Computed values

| Crystal | Symmetry | System | Functional | Remark | Result |
|---|---|---|---|---|---|
| monoclinic HfO2 | - | Sn substitutional on Hf complexed with a Sn substitutional on Hf (Sn(Hf)–Sn(Hf)), charge -1, spin 1/2, about C1 symmetry, nucleus: O with 2 Hf at 2.01 to 2.10 Å and 1 Sn at 2.06 Å, 2.06 Å from the atom with the most spin | HSE06 | this charge is never the stable one | isotropic ¹⁷O hyperfine coupling a -59.6 MHz; axial ¹⁷O hyperfine coupling b (A∥ = a + 2b) -9.34 MHz; quadrupole coupling eQVzz/h of ¹⁷O -2.10 MHz; field-gradient asymmetry η 0.53; net spin on the atom (in its Voronoi cell) 0.059 electrons; net s spin on the atom (in its PAW sphere) 0.007 electrons |
| Ruddlesden–Popper (RP) compound Sr4Zr3O10 | - | film with -2% biaxial strain in the (001) plane, P21/c symmetry, ideal Ruddlesden-Popper frame with a ≤ b, single-domain state at constant strain and 0 K | PBEsol | not checked against measurements; the Ruddlesden-Popper cell can't hold tilts that may lower it | permittivity between fields of ±1 MV/cm (normal to the film) 24.4; polarization induced by 1 MV/cm (normal to the film) 2.07 μC/cm²; energy density stored at 1 MV/cm (normal to the film) 1.03 J/cm³ |
| dissociation of adsorbed HCOOH into adsorbed HCOO and H on CO-precovered Ir(111) (7.8 CO per nm²) | - | simulation cell of 1.03 nm² in the surface plane | rev-vdW-DF2 | this method missed its lab check on clean surfaces' barriers; the layer rearranges into a higher form than its reference, and a lower one may exist | activation barrier from the adsorbed reactant 0.46 eV; reverse activation barrier from the separately adsorbed products 0.98 eV; energy of the transition state less that on the clean surface, both relative to the gas 0.29 eV |
| breaking of the In-N bond in a cluster model of InN, In(NH2)2(NH3)-NHIn(NH2)2(NH3), on reaction with F⁻ in the aqueous phase | - | with 3 extra explicit water molecules and 1 M etchant, route where the new group first attaches to the metal | ωB97M-V/C-PCM//B3LYP-D4 | this method missed its lab check; includes the metal's uptake of water; the metal may hold too few waters; forms with a further bridge, which can be much lower, were left out | Gibbs energy of the reactant complex relative to the separated reactants (25 °C) -94.6 kJ/mol; Gibbs energy of the first transition state relative to the separated reactants (In-F forms, 25 °C) -47.5 kJ/mol; Gibbs energy of the intermediate relative to the separated reactants (with the bond whole and a new group other than water on the metal, 25 °C) -70.0 kJ/mol; Gibbs energy of the second transition state relative to the separated reactants (In-N breaks, 25 °C) -43.4 kJ/mol; Gibbs energy of the product complex relative to the separated reactants (25 °C) -65.3 kJ/mol |
| In-Zn-O in the amorphous phase (In:Zn at. ratio 2:1) | - | Zn atom (with a share of the trapped electrons; neighbours O at 1.89, 1.90 and 2.01 Å; nearest metal In at 2.73 Å; 2.32 Å from the defect) at interstitial H (charge -1; as a hydroxyl; nearest metals Zn at 2.3 Å, Zn at 2.4 Å, Zn at 2.7 Å, In at 2.7 Å and In at 3.0 Å) | r2SCAN | not checked against measurements; a learned potential made the glass; it may ionize in a larger cell; metals trap two of the electrons, and in HSE06 such forms are almost never as stable as charge +1; without the cell's charged background, about 0.2 eV higher per unit of positive charge; with the core hole its sign may differ | initial-state Zn 1s binding-energy shift (relative to its element's mean in the defect-free film) 0.67 eV; initial-state Zn 1s binding-energy shift (relative to the same atom without the defect) 1.22 eV |
| elementary step Ta(CH3O)4(NH2)(ad) → Ta(CH3O)3(NH2)(ad) + CH3O(ad) on ε-TaN(10-11) terminated by N atoms | - | - | harmonic transition-state theory on r²SCAN+rVV10//rev-vdW-DF2 | the same calculation in rev-vdW-DF2 missed its lab check on barriers; a bond is so stretched that an adsorbate may be little more than its pieces | log10 of the forward rate constant in s⁻¹ (200 °C) 11.9; log10 of the forward rate constant in s⁻¹ (300 °C) 12.1; log10 of the forward rate constant in s⁻¹ (400 °C) 12.2 |
| cubic O3Y2 | - | Si substitutional on Y complexed with a Si substitutional on Y (Si(Y)–Si(Y)), charge +1, spin 1/2, on the Y site with 6 O at a mean 2.28 Å and the Y site with 6 O at a mean 2.28 Å, about C1 symmetry, nucleus: Si with 4 O at 1.65 to 1.70 Å, part of the defect, 3.63 Å from the atom with the most spin | HSE06 | this charge is never the stable one | net spin on the atom (in its Voronoi cell) 0.001 electrons |
| ZrSiO4 | I41/amd | Al on Si's site next to interstitial H, charge 0, C1 symmetry, local vibrational mode: the highest of 4, mainly a stretch of O-H | HSE06 at r²SCAN's lattice | rough, as the stretch pulls hard on its neighbours | harmonic wavenumber 3459 cm-1 |
| a-InGaZnO4 with 6.9 surface OH sites per nm² | - | band of the Zr-Cl stretch of Cl bonded to Zr (one mode per cell) at the reacting site before the step O-ZrCl3* + H2O → O-ZrCl2(OH)* + HCl (earlier: ZrCl4 binds at O-H and loses Cl as HCl), lateral cell size 1.2 nm² | PBEsol | one small patch, and a learned potential made the glass; other bonds also changed, which the equation doesn't show | mean length of the stretching bonds 2.340 Å |
| a-Ga2O3 | - | O atom (neighbours Ga at 1.82 Å (which has 4 O), Ga at 1.94 Å (5 O), Ga at 1.98 Å (6 O); 2.28 Å from the defect) at an O vacancy (charge +2; the missing O was bonded to 3 Ga; nearest metals Ga at 2.1 Å, Ga at 2.1 Å, Ga at 2.2 Å, Ga at 3.1 Å and Ga at 3.1 Å) | r²SCAN ΔSCF | not checked against measurements; a learned potential made the glass; without the cell's charged background, about 0.2 eV higher per unit of positive charge | core-level O 1s binding-energy shift (relative to its element's mean in the defect-free film) 0.75 eV |
| interstitial H near the interface of amorphous Al2O3 on monolayer MoS2 | - | 0.4 Å into the monolayer MoS2 from interface 2, bonded to 1 O at charge +1, bonded to 1 Al at charge -1, Fermi level at the VBM of monolayer MoS2, against H2 molecules | HSE06+D3(BJ) | one site in one model; not checked against measurements | formation energy (charge 0) 1.40 eV |
| TeZn | F-43m | C substitutional on Zn (C(Zn)), N_defect = 1E+20 cm-3, zero defect charge | r²SCAN + T-matrix and Boltzmann transport | this method missed its lab check | lattice thermal conductivity at 300 K (with only the defect's mass change) 16.6 W/(m K); lattice thermal conductivity at 300 K (with only the defect's force-constant change) 10.7 W/(m K) |
| a-In–Ga–Zn–O with cation ratio In:Ga:Zn = 3:2:1 | - | O atom (neighbours Ga at 1.82 Å (which has 4 O), In at 2.09 Å (6 O), In at 2.14 Å (6 O)), melt-quench model no. 4, without defects, 1 eV smearing, energy calibration from the experimental ZnO peak position | r²SCAN with a full core hole | such values missed their lab check; a learned potential made the glass | onset of the O K-edge absorption (where the cross-section reaches 0.25 Mb) 531.79 eV; centroid of the O K-edge absorption (over 528 to 548 eV) 538.39 eV; peak energy of the O K-edge absorption (1st of 2 peaks) 533.5 eV; peak energy of the O K-edge absorption (2nd of 2 peaks) 538.9 eV |
| In0.5Ga0.5P(001)-(2×2) surface covered by H | - | band of the bend of PH bonded to Ga, In and P (the lower in wavenumber of 2 such; one mode per cell) at the reacting site before the step Zn(CH3)2(g) + H* → ZnCH3* + CH4(g) (at a surface P atom; with one H on each dimer), lateral cell size 1.3 nm² | PBEsol | - | harmonic wavenumber 565 cm-1 |
| α-Al2O3(0001) slab with a fluorinated surface holding 15.3 F per nm² | - | ligand transfer F* + SiCl(CH3)3 → Cl* + SiF(CH3)3, which hands Cl to a top Al atom (originally bonded to 3 O and 3 F), lateral cell area of 1.37 nm² | HSE06-D3(BJ)//r²SCAN+rVV10 | r2SCAN+rVV10 missed its lab check on barriers; a lower path may exist; a surface atom is also pulled from its site | activation barrier (from the adsorbed state) 2.86 eV; transition-state energy (relative to the separated reactants) 2.43 eV; reverse barrier (from an intermediate) 2.76 eV; overall barrier (largest rise from any state to a later one, desorption included) 2.86 eV |
| the reaction ScI2* + H* → ScI* + HI* on Sc/Si-terminated ScSi(010) (axes c < a < b) | - | - | r²SCAN+rVV10//rev-vdW-DF2 | this method puts whole depositions too far uphill | reaction energy (each species adsorbed separately) 3.30 eV |
| As on Ga's site near the interface of HfO2 on GaAs(110) | - | 1.1 Å into the GaAs from interface 2, the lower (110) face of GaAs against HfO2, at a site bonded to 3 As + 1 O | TASK | one site in one model; a metastable level in HSE06; includes a wider rearrangement of the stack; the defect moves or rebonds away from this site; not converged with the cell's size; the same calculation in HSE06 missed its lab check | transition level above valence band of GaAs (-1/-2) 0.43 eV; transition level above valence band of GaAs (-2/-3) 1.40 eV; transition level above valence band of GaAs (-3/-4) 1.33 eV |
| 4H-CSi | - | interstitial C complexed with a Ti substitutional on Si (C(i)–Ti(Si)), 4H polytype, charge +2, on the Si site with 4 C at 1.88 to 1.89 Å and the C site with 4 Si at 1.89 Å, atom: Ti with 6 C at 1.98 to 2.80 Å and 3 Si at 2.62 to 2.64 Å, part of the defect | r²SCAN ΔSCF | such values missed their lab check, which had only other elements | core-level Ti 2p binding-energy shift (relative to Ti on Si's site at charge 0) 0.65 eV; initial-state part of the Ti 2p shift (relative to Ti on Si's site at charge 0) 0.74 eV; final-state (screening) part of the Ti 2p shift (relative to Ti on Si's site at charge 0) -0.09 eV |
| α-cristobalite SiO2(101) surface with a single-silanol density of 4.9 nm⁻² | - | reaction O-Y(C5H5)2* + O3 → O-Y(C5H5)(C5H5O3)* (oxidant's insertion; following O-H* + YCp3 → O-Y(C5H5)2* + CpH; the grafted Y is bonded to one O and one OH of the surface), 1.63 nm² slab cell | RPBE//r²SCAN+rVV10 | not checked against measurements | adsorption energy before reaction (negative if bound) -0.20 eV; reaction energy (from the separated reactants to the product) -0.32 eV |
| bare Ru(0001) | - | Si atom (bonded to 2 H and 2 N) of intact adsorbed SiH2(NHtBu)2, coverage 0.63 per nm² | r²SCAN ΔSCF on r²SCAN+rVV10 geometries | its lab check passed, but had no case like this; at best metastable, as a reacted form is lower | core-level Si 2p3/2 binding energy (from the Fermi level, calibrated to one measured line) 100.96 eV |
| polar orthorhombic (Pca21) HfO2 with Al on 12.5% of the cation sites and compensating vacancies on 3.12% of the O sites | - | Hf28Al4O62 SQS supercell, one configuration, matched to the polar phase's (001) plane at +2% biaxial strain, own lowest-energy orientation | r²SCAN+rVV10 | the best-oriented polar phase is strongly distorted | mean Bader charge of Al 2.59 e; mean Bader charge of Hf 2.73 e; mean Bader charge of O -1.40 e |
| antipolar orthorhombic Pbca HfO2 with a magnesium cation fraction of 6.25% and a compensating oxygen-vacancy concentration of 3.12% of O sites | - | Hf30Mg2O62 SQS supercell, one configuration, matched to the polar phase's (001) plane at -2% biaxial strain, own lowest-energy orientation | r²SCAN+rVV10 | not checked against measurements | energy relative to the polar Pca21 film -45.5 meV per formula unit |
| 2H-AlN | - | Sr substitutional on Al (Sr(Al)), charge +1, spin 1, about Cs symmetry, nucleus: Al with 4 N at 1.85 to 1.90 Å, 1.9 Å from the atom with the most spin, mean of 4 alike | r²SCAN on HSE06 geometries | - | quadrupole coupling eQVzz/h of ²⁷Al 5.84 MHz; net spin on the atom (in its Voronoi cell) -0.006 electrons |
| Ga-Zn-O in the amorphous phase (Ga:Zn at. ratio 1:1) | - | Zn atom (bonded to 4 O; 3.26 Å from the defect) at interstitial H (charge +1; as a hydroxyl; nearest metals Zn at 2.4 Å, Zn at 2.5 Å, Zn at 2.5 Å, Ga at 3.0 Å and Zn at 3.0 Å) | HSE06 on r²SCAN geometries | such values missed their lab check; a learned potential made the glass; the sign means little, as η is near 1 | quadrupole coupling C_Q of ⁶⁷Zn -30.8 MHz |
| the reaction 5 Ti(N(CH3)2)4(g) + 3 Si2H6(g) → Ti5Si3(s) + 20 CH3NCH2(g) + 13 H2(g) + 3 SiH4(g) | - | - | ωB97M-V with measured sublimation enthalpies and rev-vdW-DF2's formation energy of the solid | this method missed its lab check | reaction enthalpy at 298 K 19.45 eV |
| amorphous In-Ga oxide (In:Ga = 1:5) | - | Ga atom (bonded to 4 O at 1.85 to 1.94 Å), defect-free, quenched sample 7 | HSE06 on r²SCAN geometries | such values missed their lab check; a learned potential made the glass | quadrupole coupling C_Q of ⁷¹Ga -17.1 MHz |
| β-Si3N4(0001) covered with NH2 (6.0 nm⁻²) and NH (6.0 nm⁻²) | - | band of the Si-N stretch of NH2 bonded to Hf and Si (the higher in wavenumber of 2 such; 3 modes per cell) at the reacting site after the step N-H* + HfBr4 → N-HfBr3* + HBr, lateral cell size 1.5 nm² | PBEsol | such values missed their lab check in r2SCAN+rVV10; the product may have lower forms | harmonic wavenumber (intensity-weighted mean) 798 cm-1 |
| Ga-Zn-O in the amorphous phase (Ga:Zn at. ratio 5:1) | - | O atom (of a hydroxyl; neighbours Ga at 1.96 Å (which has 5 O), Ga at 1.97 Å (5 O); H at 1.005 Å; 1.01 Å from the defect) at interstitial H (charge +1; as a hydroxyl; nearest metals Ga at 2.3 Å, Ga at 2.4 Å, Ga at 2.5 Å, Ga at 2.6 Å and Ga at 3.4 Å), broadened by 1 eV, energy scale aligned to the experimental peak of ZnO | r²SCAN with a full core hole | such values missed their lab check; a learned potential made the glass; includes a lasting rearrangement of the glass | onset of the O K-edge absorption (where the cross-section reaches 0.25 Mb) 533.61 eV; centroid of the O K-edge absorption (over 528 to 548 eV) 539.85 eV; peak energy of the O K-edge absorption (1st of 5 peaks) 535.3 eV; peak energy of the O K-edge absorption (2nd of 5 peaks) 537.4 eV; peak energy of the O K-edge absorption (3rd of 5 peaks) 539.6 eV; peak energy of the O K-edge absorption (4th of 5 peaks) 543.1 eV |
| product complex for the gas-phase ligand-exchange reaction BBr2CH2CH3 + Zn(C2H5)2 → BBr(CH2CH3)2 + Zn(C2H5)Br | - | singlet state | ωB97X-D3(BJ) | - | entropy at 298 K and 1 bar relative to the separated reactants -190.0 J/(mol K); Br-Zn distance (additional bond between the two reactants) 2.47 Å; Br-Zn Mayer bond order (additional bond between the two reactants) 0.57; total Hirshfeld charge on the first reactant's atoms -0.15 e |
| antipolar orthorhombic (Pbca) ZrO2 with Mg on 6.25% of the cation sites and W on 6.25% of the cation sites | - | stress-free, one quasi-random Zr28Mg2W2O64 cell | PBEsol | not checked against measurements | energy relative to the polar Pca21 phase -6.0 meV per formula unit |
| gas-phase dissociation CrO2H(NMe2)⁻ → CrO2(NMe2)⁻ + H | - | - | ωB97M-V//ωB97X-D3(BJ) | not checked against measurements; unsure, as CCSD(T) disagrees; the double hybrid and the other functionals disagree | dissociation energy at 0 K 2.30 eV |
| a-In–Ga–Zn–O with cation ratio In:Ga:Zn = 1:4:1 | - | O atom (bonded to 1 In and 2 Ga; 2.88 Å from the defect) at an O vacancy holding one H (charge -1; as H on metal; the missing O was bonded to 1 In and 3 Ga; nearest metals Ga at 1.8 Å, Ga at 2.0 Å, In at 2.5 Å, Ga at 2.5 Å and Ga at 3.1 Å) | LAK on r²SCAN geometries | such values missed their lab check; a learned potential made the glass; metals trap two of the electrons, and in HSE06 such forms are almost never as stable as charge +1 | quadrupole coupling C_Q of ¹⁷O 5.80 MHz |